* ordered In0.25Al0.75P (P-43m, #215), copper in an interstitial position, chemically ordered alloy, elemental reservoirs (Δμ_i = 0 for all species): rev-vdW-DF2 with HSE06 band edges (remark: a lower state may be missing; not checked against measurements) formation energy with the Fermi level at midgap 1.10 eV, defect charge state q (E_F at midgap) 1 e
* GaAlSb2 (P-4m2), Fe on Ga's site, an ordered alloy, with the pure elements as reservoirs: HSE06 hybrid DFT (remark: a hybrid suits this metal reservoir poorly; not checked against measurements) formation energy with the Fermi level at midgap 0.98 eV, defect charge state q (E_F at midgap) -1 e, formation energy (charge 0, Fermi level at VBM) 1.42 eV, formation energy (charge -1, Fermi level at VBM) 1.52 eV